First-principles data

DFT (r2SCAN) run on amorphous In-Ga-O with In:Ga = 1:2, O atom (bonded to 3 Ga; to 1 In and 2 Ga without the defect; 1.74 Å from the defect) at interstitial H (charge -1; as a hydroxyl; nearest metals Ga at 2.4 Å, In at 2.7 Å, Ga at 2.8 Å, Ga at 3.1 Å and Ga at 3.2 Å) (remark: not checked against measurements; a learned potential made the glass; metals trap two of the electrons, and in HSE06 such forms are almost never as stable as charge +1; includes a lasting rearrangement of the glass; without the cell's charged background, about 0.2 eV higher per unit of positive charge; with the core hole its sign may differ) finished: O 1s binding energy shift in the initial-state approximation, relative to the O mean in the pristine film = 0.19 eV, O 1s binding energy shift without final-state effects, relative to the same atom in the absence of the defect = 0.58 eV
DFT (r2SCAN) run on amorphous mixed oxide of indium, gallium and zinc in the atomic proportions 4:1:1, O atom (bonded to 2 In and 2 Ga; 3.21 Å from the defect) at an O vacancy holding one H (charge +1; as H on metal; the missing O was bonded to 4 In; nearest metals In at 2.1 Å, In at 2.3 Å, In at 2.5 Å, In at 2.6 Å and Ga at 3.3 Å) (remark: not checked against measurements; a learned potential made the glass; without the cell's charged background, about 0.2 eV higher per unit of positive charge; with the core hole its sign may differ) finished: O 1s binding energy shift in the initial-state approximation, relative to the O mean in the pristine film = 0.56 eV, O 1s binding energy shift without final-state effects, relative to the same atom in the absence of the defect = -0.01 eV
DFT (r2SCAN) run on amorphous mixed oxide of indium, gallium and zinc in the atomic proportions 3:2:1, O atom (bonded to 2 In and 2 Ga; 2.68 Å from the defect) at an O vacancy holding one H (charge +1; as H on metal; the missing O was bonded to 1 In, 2 Ga and 1 Zn; nearest metals Ga at 1.9 Å, In at 2.4 Å, Zn at 2.5 Å, Ga at 2.6 Å and Ga at 3.5 Å) (remark: not checked against measurements; a learned potential made the glass; without the cell's charged background, about 0.2 eV higher per unit of positive charge; with the core hole its sign may differ) finished: O 1s binding energy shift in the initial-state approximation, relative to the O mean in the pristine film = 0.50 eV, O 1s binding energy shift without final-state effects, relative to the same atom in the absence of the defect = -0.03 eV
DFT (r2SCAN) run on amorphous Ga-Zn-O with Ga:Zn = 1:2, O atom (bonded to 4 Zn; 2.87 Å from the defect) at interstitial H (charge -1; as a hydroxyl; nearest metals Zn at 2.5 Å, Zn at 2.6 Å, Ga at 2.7 Å, Zn at 2.7 Å and Ga at 2.7 Å) (remark: not checked against measurements; a learned potential made the glass; metals trap two of the electrons, and in HSE06 such forms are almost never as stable as charge +1; includes a lasting rearrangement of the glass; without the cell's charged background, about 0.2 eV higher per unit of positive charge; with the core hole its sign may differ) finished: O 1s binding energy shift in the initial-state approximation, relative to the O mean in the pristine film = -0.03 eV, O 1s binding energy shift without final-state effects, relative to the same atom in the absence of the defect = 0.29 eV
DFT (r2SCAN) run on amorphous In-Zn-O with In:Zn = 5:1, O atom (bonded to 4 In; 3.28 Å from the defect) at interstitial H (charge +1; as a hydroxyl; nearest metals In at 2.7 Å, Zn at 2.7 Å, In at 2.8 Å, In at 2.9 Å and In at 3.2 Å) (remark: not checked against measurements; a learned potential made the glass; includes a lasting rearrangement of the glass; without the cell's charged background, about 0.2 eV higher per unit of positive charge; with the core hole its sign may differ) finished: O 1s binding energy shift in the initial-state approximation, relative to the O mean in the pristine film = -0.18 eV, O 1s binding energy shift without final-state effects, relative to the same atom in the absence of the defect = -0.13 eV
DFT (r2SCAN) run on a-Ga2O3, O atom (bonded to 3 Ga; 3.69 Å from the defect) at interstitial H (charge +1; as a hydroxyl; nearest metals Ga at 2.4 Å, Ga at 2.5 Å, Ga at 2.5 Å, Ga at 2.6 Å and Ga at 3.0 Å) (remark: not checked against measurements; a learned potential made the glass; without the cell's charged background, about 0.2 eV higher per unit of positive charge; with the core hole its sign may differ) finished: O 1s binding energy shift in the initial-state approximation, relative to the O mean in the pristine film = 0.25 eV, O 1s binding energy shift without final-state effects, relative to the same atom in the absence of the defect = 0.07 eV
DFT (r2SCAN) run on amorphous In-Ga-Zn oxide (In:Ga:Zn = 4:2:3), O atom (bonded to 1 In, 1 Ga and 1 Zn; 2.85 Å from the defect) at an O vacancy (charge 0; the missing O was bonded to 1 In, 1 Ga and 2 Zn; nearest metals Ga at 1.5 Å, Zn at 1.7 Å, Zn at 2.1 Å, In at 2.4 Å and Zn at 3.4 Å) (remark: not checked against measurements; a learned potential made the glass; with the core hole its sign may differ) finished: O 1s binding energy shift in the initial-state approximation, relative to the O mean in the pristine film = 0.07 eV, O 1s binding energy shift without final-state effects, relative to the same atom in the absence of the defect = -0.20 eV
DFT (r2SCAN) run on amorphous mixed oxide of indium, gallium and zinc in the atomic proportions 3:1:1, O atom (bonded to 3 In; 3.08 Å from the defect) at an O vacancy (charge 0; the missing O was bonded to 1 In and 2 Ga; nearest metals In at 1.4 Å, Ga at 1.8 Å, Ga at 2.3 Å, In at 3.5 Å and In at 3.5 Å) (remark: not checked against measurements; a learned potential made the glass; it may ionize in a larger cell; with the core hole its sign may differ) finished: O 1s binding energy shift in the initial-state approximation, relative to the O mean in the pristine film = -0.58 eV, O 1s binding energy shift without final-state effects, relative to the same atom in the absence of the defect = 0.09 eV
DFT (r2SCAN) run on amorphous Ga-Zn-O with Ga:Zn = 2:1, O atom (bonded to 3 Ga; 2.79 Å from the defect) (the higher in shift of 2 such) at an O vacancy with two H 3.4 and 5.8 Å away (charge +2; as one H on metal and a hydroxyl; the missing O was bonded to 2 Ga and 1 Zn; the metals nearest to the vacant site are Ga at 1.7 Å, Ga at 2.0 Å, Zn at 2.2 Å, Ga at 3.3 Å and Zn at 3.4 Å) (remark: not checked against measurements; a learned potential made the glass; includes a lasting rearrangement of the glass; without the cell's charged background, about 0.2 eV higher per unit of positive charge; with the core hole its sign may differ) finished: O 1s binding energy shift in the initial-state approximation, relative to the O mean in the pristine film = 0.83 eV, O 1s binding energy shift without final-state effects, relative to the same atom in the absence of the defect = 0.09 eV
DFT (r2SCAN) run on amorphous Ga-Zn-O with Ga:Zn = 5:1, O atom (bonded to 3 Ga; 2.88 Å from the defect) at an O vacancy holding two H (charge +2; as one H on metal and a hydroxyl; the missing O was bonded to 2 Ga and 1 Zn; nearest metals Ga at 1.8 Å, Ga at 2.1 Å, Zn at 2.5 Å, Ga at 2.9 Å and Ga at 3.1 Å) (remark: not checked against measurements; a learned potential made the glass; without the cell's charged background, about 0.2 eV higher per unit of positive charge; with the core hole its sign may differ) finished: O 1s binding energy shift in the initial-state approximation, relative to the O mean in the pristine film = 0.85 eV, O 1s binding energy shift without final-state effects, relative to the same atom in the absence of the defect = 0.20 eV
DFT (r2SCAN) run on amorphous In-Zn-O with In:Zn = 1:2, O atom (bonded to 3 In and 1 Zn; 2.44 Å from the defect) at an O vacancy (charge 0; the missing O was bonded to 1 In and 3 Zn; nearest metals Zn at 1.5 Å, Zn at 1.7 Å, Zn at 1.8 Å, In at 2.8 Å and In at 2.9 Å) (remark: not checked against measurements; a learned potential made the glass; with the core hole its sign may differ) finished: O 1s binding energy shift in the initial-state approximation, relative to the O mean in the pristine film = -0.20 eV, O 1s binding energy shift without final-state effects, relative to the same atom in the absence of the defect = 0.21 eV
DFT (r2SCAN) run on amorphous In-Zn-O with In:Zn = 1:3, O atom (bonded to 2 In and 2 Zn; 3.31 Å from the defect) at interstitial H (charge -1; as a hydroxyl; nearest metals In at 2.5 Å, Zn at 2.5 Å, Zn at 2.6 Å, Zn at 2.6 Å and Zn at 2.7 Å) (remark: not checked against measurements; a learned potential made the glass; it may ionize in a larger cell; metals trap two of the electrons, and in HSE06 such forms are almost never as stable as charge +1; includes a lasting rearrangement of the glass; without the cell's charged background, about 0.2 eV higher per unit of positive charge; with the core hole its sign may differ) finished: O 1s binding energy shift in the initial-state approximation, relative to the O mean in the pristine film = -0.06 eV, O 1s binding energy shift without final-state effects, relative to the same atom in the absence of the defect = -0.06 eV
DFT (r2SCAN) run on amorphous In-Ga-O with In:Ga = 1:5, O atom (bonded to 3 Ga; 2.76 Å from the defect) at an O vacancy holding one H (charge -1; as H on metal; the missing O was bonded to 3 Ga; nearest metals Ga at 2.0 Å, Ga at 2.2 Å, Ga at 2.2 Å, Ga at 3.4 Å and In at 3.5 Å) (remark: not checked against measurements; a learned potential made the glass; it may ionize in a larger cell; metals trap two of the electrons, and in HSE06 such forms are almost never as stable as charge +1; without the cell's charged background, about 0.2 eV higher per unit of positive charge; with the core hole its sign may differ) finished: O 1s binding energy shift in the initial-state approximation, relative to the O mean in the pristine film = -0.72 eV, O 1s binding energy shift without final-state effects, relative to the same atom in the absence of the defect = -0.17 eV
DFT (r2SCAN) run on amorphous Ga-Zn oxide (Ga:Zn = 1:1), O atom (bonded to 3 Ga; 2.84 Å from the defect) at interstitial H (charge -1; as a hydroxyl; nearest metals Zn at 2.4 Å, Ga at 2.5 Å, Ga at 2.6 Å, Zn at 2.6 Å and Ga at 2.9 Å) (remark: not checked against measurements; a learned potential made the glass; metals trap two of the electrons; without the cell's charged background, about 0.2 eV higher per unit of positive charge; with the core hole its sign may differ) finished: O 1s binding energy shift in the initial-state approximation, relative to the O mean in the pristine film = 0.50 eV, O 1s binding energy shift without final-state effects, relative to the same atom in the absence of the defect = 0.02 eV
DFT (r2SCAN) run on amorphous mixed oxide of indium, gallium and zinc in the atomic proportions 1:2:1, O atom (bonded to 3 In; 3.09 Å from the defect) at interstitial H (charge -1; as a hydroxyl; nearest metals Zn at 2.3 Å, Ga at 2.6 Å, In at 2.7 Å, In at 2.7 Å and In at 2.8 Å) (remark: not checked against measurements; a learned potential made the glass; metals trap two of the electrons, and in HSE06 such forms are almost never as stable as charge +1; includes a lasting rearrangement of the glass; without the cell's charged background, about 0.2 eV higher per unit of positive charge; with the core hole its sign may differ) finished: O 1s binding energy shift in the initial-state approximation, relative to the O mean in the pristine film = -0.78 eV, O 1s binding energy shift without final-state effects, relative to the same atom in the absence of the defect = -0.21 eV
DFT (r2SCAN) run on amorphous mixed oxide of indium, gallium and zinc in the atomic proportions 2:3:1, O atom (bonded to 2 In and 2 Ga; 2.65 Å from the defect) at an O vacancy holding one H (charge +1; as H on metal; the missing O was bonded to 2 In and 2 Ga; nearest metals Ga at 1.9 Å, Ga at 2.4 Å, In at 2.4 Å, In at 2.8 Å and In at 3.4 Å) (remark: not checked against measurements; a learned potential made the glass; without the cell's charged background, about 0.2 eV higher per unit of positive charge; with the core hole its sign may differ) finished: O 1s binding energy shift in the initial-state approximation, relative to the O mean in the pristine film = 0.18 eV, O 1s binding energy shift without final-state effects, relative to the same atom in the absence of the defect = -0.13 eV